{"compound": "Ge8S5SeTe2", "space_group": "P2/m", "method": "r2SCAN", "avg. NN distance at the Ge site (6 neighbors) [Å]": 2.806}